When NiO$_{4}$Rb$_{4}$ (space group C2/m) is calculated with r2SCAN, the net magnetic moment μ is 0.22 μB/atom. When the (101) Al$_{3}$Co$_{2}$Ni surface (space group P4/mmm) (10.7 Å film) is calculated with r2SCAN, the D(E) averaged from about 0.2 eV below to about 0.2 eV above E$_{F}$ is 0.688 states/eV per atom.